* wurtzite GaN (P63mc), interstitial Pt, charge +3, spin 1/2, about C1 symmetry, nucleus: Ga with 4 N at 1.82 to 2.22 Å, 1 Pt at 2.40 Å and 2 Ga at 2.63 to 2.73 Å, 2.4 Å from the atom with the most spin: PBEsol on HSE06 geometries (remark: this charge is never the stable one) ⁶⁹Ga nuclear quadrupole coupling eQV_zz/h -55.6 MHz, net unpaired spin inside the atomic Voronoi polyhedron -0.001 electrons
* beta-Ga2O3 (C2/m), Ca on Ga's site, charge 0, spin 1/2, on the Ga site with 6 O at a mean 2.00 Å, about C1 symmetry, nucleus: Ga with 6 O at 1.94 to 2.08 Å, 4.41 Å from the atom with the most spin: HSE06 ⁶⁹Ga nuclear quadrupole coupling eQV_zz/h 11.9 MHz, electric field gradient asymmetry parameter 0.30, net unpaired spin inside the atomic Voronoi polyhedron 0.000 electrons, atomic d spin population ρ_d (PAW sphere) 0.001 electrons